According to ωB97M-V//r²SCAN+rVV10, the reaction O-[C6H15Si]* + Ru(EtCp)2 → O-Ru(EtCp)* + [C6H15Si]EtCp (Ru(EtCp)2 = bis(ethylcyclopentadienyl)ruthenium) at a full inhibitor layer of butyl(dimethylamino)dimethylsilane (bound by SiMe2(nBu)(NMe2) + H* → SiC6H15* + C2H7N; 2.1 per nm²), less one molecule per cell, on amorphous SiO2 film surface with an areal OH density of 4.1/nm² (in-plane cell area 1.45 nm²) (remark: not checked against measurements; one patch of a glass that a learned potential made; the slab has a lower form) has a reaction energy (from the separated reactants to the adsorbed products) of 2.44 eV and a reaction energy (from the separated reactants to the separated products) of 3.57 eV. At the HSE06 on r²SCAN geometries level, an O atom (bonded to 2 In and 2 Zn; 3.75 Å from the defect) at an O vacancy (charge 0; the missing O was bonded to 2 In, 1 Ga and 1 Zn; nearest metals In at 1.6 Å, In at 2.0 Å, Zn at 2.5 Å, Ga at 2.8 Å and Zn at 3.6 Å) in non-crystalline In–Ga–Zn oxide with [In]:[Ga]:[Zn] = 5:1:3 (remark: such values missed their lab check; a learned potential made the glass) shows a quadrupole coupling C_Q of ¹⁷O of -2.41 MHz. At the GGA-PBEsol level, Ga,Sc-codoped t-ZrO2 (P42/nmc) with 3.12% Ga and 3.12% Sc on the cation sublattice and 1.56% of O sites vacant for charge compensation (zero stress, one Zr30GaScO63 special quasirandom structure (SQS)) (remark: not checked against measurements) shows a computed band gap (counting any defect levels) of 3.98 eV. According to RPBE//rev-vdW-DF2, CH3N* dissociation to CH3* + N* over Si-terminated HfSi(210) (lattice constants b < c < a) (remark: not checked against measurements) has a reaction energy (each species adsorbed separately) of 0.41 eV. According to LAK on r²SCAN geometries, an O atom (bonded to 1 In and 3 Zn; 3.52 Å from the defect) at an O vacancy (charge +2; the missing O was bonded to 1 In and 3 Zn; nearest metals In at 2.0 Å, Zn at 2.4 Å, Zn at 2.4 Å, Zn at 2.5 Å and Zn at 3.1 Å) in non-crystalline In–Ga–Zn oxide with [In]:[Ga]:[Zn] = 1:1:4 (remark: such values missed their lab check; a learned potential made the glass) has a quadrupole coupling C_Q of ¹⁷O of 1.36 MHz. At the r²SCAN level, an O atom (bonded to 1 In, 1 Ga and 1 Zn; 3.66 Å from the defect) at interstitial H (charge -1; as a hydroxyl; nearest metals Ga at 2.3 Å, In at 2.6 Å, Zn at 3.0 Å, Ga at 3.1 Å and In at 3.1 Å) in low-density a-InGaZnO4 model with ρ = 4.75 g·cm⁻³ (remark: such values missed their lab check; a learned potential made the glass; metals trap two of the electrons, and in HSE06 such forms are almost never as stable as charge +1) shows a quadrupole coupling C_Q of ¹⁷O of 5.03 MHz and a field-gradient asymmetry η of 0.50. According to DD-RSH-CAM, F on N's site in BN [F-43m] has an emission width at 300 K (hole capture at charge +1) of 0.53 eV. According to r²SCAN + one-dimensional multiphonon theory with HSE06 coupling, a substitutional vanadium impurity at the Hf site in monoclinic HfO2 [P2_1/c, monoclinic] (μ_tot(q = -1) = 2 μB, μ_tot(q = -2) = 3 μB) (remark: from an extrapolated curve; other routes probably dominate; such values missed their lab check badly, and real capture can be far faster) has a direct multiphonon capture cross-section at 300 K (electron capture at charge -1) of 6.3e-19 cm². According to HSE06 on r²SCAN geometries, a metal with a share of the trapped electrons at an O vacancy holding one H (charge -1; with two electrons trapped on metals) in amorphous Ga-Zn oxide (Ga:Zn = 1:1) (remark: such values missed their lab check; a learned potential made the glass; most sites are probably less stable than at charge +1) has a size of the quadrupole coupling C_Q of ⁶⁷Zn (mean over 4 sites where that is Zn) of 31.0 MHz, a size of the quadrupole coupling C_Q of ⁶⁷Zn (lowest of 4 sites where that is Zn) of 20.9 MHz, a size of the quadrupole coupling C_Q of ⁶⁷Zn (highest of 4 sites where that is Zn) of 46.4 MHz, a scatter (1σ) of the size of the quadrupole coupling C_Q of ⁶⁷Zn (over 4 sites where that is Zn) of 12.0 MHz, a size of the quadrupole coupling C_Q of ⁷¹Ga (mean over 8 sites where that is Ga) of 24.7 MHz and a size of the quadrupole coupling C_Q of ⁷¹Ga (lowest of 8 sites where that is Ga) of 16.7 MHz. According to HSE06-D3(BJ)//r²SCAN+rVV10, the reaction ZrI* + F* + SiI4(g) → ZrI2* + SiFI3(g) at a top Zr atom (originally bonded to 6 F) on (100) face of β-ZrF4 (1.54 nm² slab cell) (remark: not checked against measurements) has a reaction energy of the ligand's uptake of -0.13 eV. At the PBE0-D3(BJ)//ωB97X-D3(BJ) level, the reaction GaCl3(thf)(g) + e⁻ → GaCl2(thf)(g) + Cl⁻(g) (thf: tetrahydrofuran) (remark: not checked against measurements) shows a thermochemical threshold energy at 0 K of 0.89 eV. At the ωB97M-V//ωB97X-D3(BJ) level, the gas-phase dissociative electron attachment e⁻ + Ga(SiMe3)Cl2 → Ga(SiMe3)Cl + Cl⁻ (remark: not checked against measurements) shows a thermochemical threshold energy at 0 K of 0.74 eV. According to binary-encounter-Bethe (BEB) theory on Hartree-Fock orbitals with an ωB97M-V threshold, gaseous In(tBu)2 (name: bis(tert-butyl)indium) (remark: not checked against measurements) has an electron-impact ionization rate coefficient (Maxwellian electrons, kT = 2 eV) of 1.5e-15 m³/s, an electron-impact ionization rate coefficient (Maxwellian electrons, kT = 3 eV) of 7.9e-15 m³/s, an electron-impact ionization rate coefficient (Maxwellian electrons, kT = 5 eV) of 4e-14 m³/s and an electron-impact ionization rate coefficient (Maxwellian electrons, kT = 10 eV) of 1.9e-13 m³/s. At the HSE06 (partly with r²SCAN force constants) + T-matrix and Boltzmann transport level, an Y_{C} center in 3C-SiC (1E20 defects/cm3 of charge +3, Y relaxes away from the ideal site, phonon scattering by carriers not included) (remark: the same calculation in r2SCAN missed its lab check on dopants that give free carriers; the defect's scattering is probably a little low; may not be converged in the phonon mesh; from a small supercell, whose images affect the defect strongly) shows a lattice thermal conductivity at 300 K (free paths limited by boundaries to 20 nm) of 25.6 W/(m K), a lattice thermal conductivity at 300 K (free paths limited by boundaries to 100 nm) of 47.7 W/(m K) and a lattice thermal conductivity at 300 K (free paths limited by boundaries to 1000 nm) of 67.1 W/(m K). At the ωB97M(2)//PBE0-D3(BJ) level, the gas-phase reaction SbH2(OiPr) → SbH3 + Me2CO (remark: not checked against measurements) shows an activation enthalpy at 298 K (one step) of 221.1 kJ/mol. According to ωB97X-D3(BJ), gaseous TiF4(OMe2)⁻ (doublet, anion of: (dimethyl ether)tetrafluorotitanium) has a Hirshfeld charge on the Ti atom of 0.40 e, a least positive Hirshfeld charge on one F atom of -0.38 e, a most positive Hirshfeld charge on one F atom of -0.35 e, a Hirshfeld charge on the dimethyl ether ligand of 0.03 e, a Hirshfeld spin population on the Ti atom of 0.90 and a lowest Hirshfeld spin population on one F atom of 0.01. According to rev-vdW-DF2//r²SCAN+rVV10, tricarbonyl(1,3-cyclohexadiene)ruthenium adsorbed on a full inhibitor layer of pyridine (bound by pyridine → pyridine*; 2.5 per nm²), less one molecule per cell, on clean Ru(0001) surface (in-plane cell area 1.57 nm²) (remark: not checked against measurements) has a molecular adsorption energy (negative if bound) of -3.38 eV. At the HSE level, the (O_{i}–O_{i}) defect complex in monoclinic ZrO2 [P2_1/c, monoclinic] (charge +1, spin 1/2, about C1 symmetry, nucleus: O with 3 Zr at 2.07 to 2.15 Å and 1 O at 2.24 Å, 2.24 Å from the atom with the most spin) shows a net p spin on the atom (in its PAW sphere) of 0.135 electrons. According to RPBE//rev-vdW-DF2, the reaction Al(Me-amd)* → Al* + Me-amd* on Al-terminated θ-CuAl2(001) precovered with 10.9 Al per nm² (1.46 nm² cell, Me-amd: N,N'-dimethylacetamidinate) (remark: an adsorbed state may be short-lived; the saddle has no imaginary mode on a rigid slab; the surface itself rearranges) has a reverse activation barrier from the separately adsorbed products of 0.72 eV. At the transition-state theory on rev-vdW-DF2//r²SCAN+rVV10 level, HfCl4 adsorbed on a full inhibitor layer of butylphosphonic acid (bound by BuPO3H2 + OH* → PC4H10O3* + H2O; 5.4 per nm²) on amorphous Al2O3 film surface with an areal OH density of 7.2/nm² (1.11 nm² surface unit cell, gas-phase pressure of 10 Pa) (remark: not checked against measurements; one patch of a glass that a learned potential made; the reference layer relaxed to a lower form; the slab has a lower form; with estimated vibrations) shows a log10 of the equilibrium fractional coverage by the intact molecule, ignoring reactions (250 °C) of -10.0. At the PBEsol + Landauer transport level, Al substituting for Sc at the asymmetric 35.4° grain boundary (1 -4 1)/(-11 -4 5) (Σ27) in L12 Al3Sc (lowest-energy of the configurations sampled, 3.76 antisite atoms nm⁻²) (remark: the same calculation in r2SCAN missed its lab check on pure metals' clean boundaries; includes any change in the boundary's own structure) shows a specific resistance added to the clean boundary's of -0.026 fΩ m². According to ωB97M-V//ωB97X-D3(BJ), gaseous B(CO) (name: carbonylboron) has an electronic energy of the doublet relative to the quartet of 0.33 eV. At the rev-vdW-DF2 level, solid Mn(C5H5)(CO)3 (molecular crystal, space group P21/c, 4 formula units per primitive cell) (remark: this method missed its lab check on differences between like compounds; this functional's sublimation energies depend on the pseudopotentials) shows a static sublimation energy (no vibrations) of 83.2 kJ/mol, a sublimation enthalpy at 298 K of 76.7 kJ/mol, an energy to separate the crystal into unrelaxed molecules of 83.7 kJ/mol and an energy change of a free molecule on relaxing from its shape in the crystal of -0.5 kJ/mol. At the r²SCAN level, wurtzite Al0.67Sc0.33N with 8.33% Gd on the cation sublattice (stress-free, single Al28Sc16Gd4N48 special quasirandom structure, collective polarization reversal through the hexagonal-BN-like intermediate) (remark: not checked against measurements) shows a switching barrier of 115.6 meV per formula unit and an energy of the reversed state relative to the start, with the dopants left in place of 4.9 meV per formula unit.